## [MoO3(C2O4)]²⁻ + C2H2O4 ⇌ [MoO2(C2O4)2]²⁻ + H2O in water, ligand, in any protonation state: oxalate
DLPNO-CCSD(T)/CBS//B3LYP-D4 plus ωB97M-V/SMD solvation with no outer waters results
remark: not checked against measurements, and ωB97M-V/SMD's mean absolute error on binding constants is 8.1 log units
decadic logarithm of K_eq at 25 °C: 9.7

## NiPdTe (Pnma), relaxed using the r2SCAN functional, b the shortest axis and a the longest
r2SCAN+SOC + Boltzmann transport with a constant mean free path results
remark: the same calculation in r2SCAN missed its lab check
low-field ordinary Hall constant at 295 K for a field applied along the a direction (positive if hole-like): -2.59 ×10⁻¹⁰ m³/C
initial slope dρ_H/dB of the ordinary Hall resistivity for B ∥ b at 295 K (negative if electron-like): -4.39 ×10⁻¹⁰ m³/C
ordinary Hall resistivity per unit field ρ_H/B at 295 K for weak B along c (negative for electron-like conduction): 0.936 ×10⁻¹⁰ m³/C
directionally averaged low-field Hall coefficient R_0 at T = 295 K: -2.01 ×10⁻¹⁰ m³/C